| Crystal | System | Functional | Remark | Result |
|---|---|---|---|---|
| the gas-phase reaction Bi(SiH3)3 → Bi(SiH3)2 + SiH3 | - | a collision-limit estimate on PBE0-D3(BJ) | not checked against measurements | upper-bound log10 k(p→∞) at 200 °C, with k in s⁻¹ -6.1; upper-bound log10 k(p→∞) at 300 °C, with k in s⁻¹ -1.8; upper-bound log10 k(p→∞) at 400 °C, with k in s⁻¹ 1.1 |
| gas-phase reaction Sc(thd)3 → Sc(thd)2 + thd | thd: 2,2,6,6-tetramethyl-3,5-heptanedionato | a collision-limit estimate on ωB97M(2)//PBE0-D3(BJ) | not checked against measurements; the functionals disagree widely | upper-bound log10 k(p→∞) at 200 °C, with k in s⁻¹ -36.2; upper-bound log10 k(p→∞) at 300 °C, with k in s⁻¹ -26.0; upper-bound log10 k(p→∞) at 400 °C, with k in s⁻¹ -18.9 |
| gas-phase reaction ScCl3(PH3) → ScCl3 + PH3 | - | a collision-limit estimate on r²SCAN-D4//PBE0-D3(BJ) | not checked against measurements | upper-bound log10 k(p→∞) at 200 °C, with k in s⁻¹ 7.2; upper-bound log10 k(p→∞) at 300 °C, with k in s⁻¹ 8.9; upper-bound log10 k(p→∞) at 400 °C, with k in s⁻¹ 10.1 |
| gas-phase reaction [Y(SiMe3)3]2 → 2 Y(SiMe3)3 | - | a collision-limit estimate on ωB97M-V//PBE0-D3(BJ) | not checked against measurements | upper-bound log10 k(p→∞) at 200 °C, with k in s⁻¹ -18.5; upper-bound log10 k(p→∞) at 300 °C, with k in s⁻¹ -11.4; upper-bound log10 k(p→∞) at 400 °C, with k in s⁻¹ -6.5 |
| the gas-phase reaction Ni(MeCp)(allyl) → Ni(allyl) + MeCp | - | a collision-limit estimate on CCSD(T)//PBE0-D3(BJ) | not checked against measurements; a large T1 diagnostic | upper-bound log10 k(p→∞) at 200 °C, with k in s⁻¹ -28.1; upper-bound log10 k(p→∞) at 300 °C, with k in s⁻¹ -19.7; upper-bound log10 k(p→∞) at 400 °C, with k in s⁻¹ -13.7 |
| gas-phase reaction InCl(OH)2 → InCl(OH) + OH | - | a collision-limit estimate on ωB97M(2)//PBE0-D3(BJ) | not checked against measurements | upper-bound log10 k(p→∞) at 200 °C, with k in s⁻¹ -20.3; upper-bound log10 k(p→∞) at 300 °C, with k in s⁻¹ -13.6; upper-bound log10 k(p→∞) at 400 °C, with k in s⁻¹ -8.9 |
| the gas-phase reaction [InMe2(OAc)]2 → 2 InMe2(OAc) | - | a collision-limit estimate on PBE0-D3(BJ) | not checked against measurements | upper-bound log10 k(p→∞) at 200 °C, with k in s⁻¹ 11.0; upper-bound log10 k(p→∞) at 300 °C, with k in s⁻¹ 12.6 |
| the gas-phase reaction Al(tfac)3 → Al(tfac)2 + tfac | tfac: trifluoroacetylacetonato | a collision-limit estimate on PBE0-D3(BJ) | not checked against measurements | upper-bound log10 k(p→∞) at 200 °C, with k in s⁻¹ -23.2; upper-bound log10 k(p→∞) at 300 °C, with k in s⁻¹ -15.3; upper-bound log10 k(p→∞) at 400 °C, with k in s⁻¹ -9.8 |
| gas-phase reaction RuF4 → RuF3 + F | - | a collision-limit estimate on r²SCAN-D4//PBE0-D3(BJ) | not checked against measurements | upper-bound log10 k(p→∞) at 200 °C, with k in s⁻¹ -25.5; upper-bound log10 k(p→∞) at 300 °C, with k in s⁻¹ -18.0; upper-bound log10 k(p→∞) at 400 °C, with k in s⁻¹ -12.7 |
| gas-phase reaction FeI → Fe + I | - | a collision-limit estimate on ωB97M-V//PBE0-D3(BJ) | not checked against measurements; unsure, as CCSD(T) disagrees; a ground state's spin is unsure | upper-bound log10 k(p→∞) at 200 °C, with k in s⁻¹ -8.6; upper-bound log10 k(p→∞) at 300 °C, with k in s⁻¹ -4.5; upper-bound log10 k(p→∞) at 400 °C, with k in s⁻¹ -1.7 |
| gas-phase reaction GeCl(OH)3 → Ge(OH)3 + Cl | - | a collision-limit estimate on PBE0-D3(BJ) | not checked against measurements | upper-bound log10 k(p→∞) at 200 °C, with k in s⁻¹ -26.7; upper-bound log10 k(p→∞) at 300 °C, with k in s⁻¹ -19.0; upper-bound log10 k(p→∞) at 400 °C, with k in s⁻¹ -13.6 |
| the gas-phase reaction Pt(MeCp)2 → Pt(MeCp) + MeCp | - | a collision-limit estimate on PBE0-D3(BJ) | not checked against measurements | upper-bound log10 k(p→∞) at 200 °C, with k in s⁻¹ -13.6; upper-bound log10 k(p→∞) at 300 °C, with k in s⁻¹ -7.5; upper-bound log10 k(p→∞) at 400 °C, with k in s⁻¹ -3.2 |